First-principles data

Compound, Symmetry, Case, Functional, Remark, Result
AgNi₂Si, P4/mmm, "(110) slab, 5.8 Å thick film", DFT-r2SCAN, -, mean nearest-neighbour (NN) spacing 2.395 Å; height difference between the highest and lowest nuclei in the film 3.991 Å; minimum atomic pair distance r_min 2.222 Å
CaCuP2, Cmcm, "(001) surface, 12.8 Å film", DFT-r2SCAN, -, height difference between the highest and lowest nuclei in the film 10.80 Å
NbCs₂Cl₄I₂, I4/mmm, "(100) slab, 3.9 Å thick film", r2SCAN+SOC, doubtful: it includes the strain energy of another functional's geometry, surface energy per unit area 0.11 J/m²
Al₂Cu₃Au₂, -, "(001)-oriented slab, ~13 Å thick, indexed on the ordered crystal's axes", DFT-PBEsol, -, E_vac − EF 4.32 eV
La8Ir3PdAu4, R-3m, "neutral Ir vacancy, 32-atom cell", vdW-DF-C09, -, density of states N(E) averaged over approximately EF ± 0.4 eV 0.657 states/eV per atom
CuAu₃, R3̄m, "(112̄0) slab, 5.7 Å thick film", DFT-HSE06, doubtful, density of states N(E) averaged over approximately EF ± 0.2 eV 0.234 states/eV per atom
L12 AgPt₃, -, "As dopant on an Ag site (AsAg), 1 of 8 replaced", r2SCAN+SOC, -, density of states N(E) averaged over approximately EF ± 0.4 eV 0.830 states/eV per atom
CoMnCa₂Ba₂N₄, Cm, -, DFT-PBEsol, -, density of states N(E) averaged over approximately EF ± 0.4 eV 0.581 states/eV per atom; spin polarization P close to the Fermi level 2.51 %; maximum local spin moment 0.762 Bohr magnetons
RhLaP, I4₁md, "(110) slab, 7.2 Å thick film", HSEsol+SOC, -, E_vac − EF 3.40 eV
Sr₃GeO, Imma, "As dopant on a Ge site (AsGe), 1 of 8 replaced", DFT (LDA), doubtful, total spin moment per cell 0.002 Bohr magnetons; maximum local spin moment 0.000 Bohr magnetons
Mg6Zn2Se5STe2, Fmm2, -, PBEsol+D3(BJ), doubtful: it includes the strain energy of another functional's geometry, mixing energy relative to Mg₃ZnSe₃Te and Mg₃ZnS₃Te in the Pmm2 structure 0.249 meV/atom
PbLi₂K₂O₄, C2/m, "neutral K vacancy defect (VK), 27 atoms/cell", DFT-PBEsol, -, computed largest energy gap near the Fermi level 1.674 eV; computed energy separation between the highest filled and lowest empty states 0.000 eV
GaNaSe₂, I4̄2d, -, DFT (LDA), -, volume 25.2 Å³/atom
hexagonal Y₃Ge₅, P6̄2c, "Lu dopant on an Y site (LuY), 1 of 12 replaced", r2SCAN+rVV10, -, substitution energy 0.38 eV
AuCu2, I41/amd, "(001) surface, 11.5 Å film", HISS, -, computed band gap 0.00 eV
manganese mononitride (MnN), I4/m, "(100) slab, 11.1 Å thick film", DFT-PBEsol, -, total magnetic moment per atom 0.21 μ_B/atom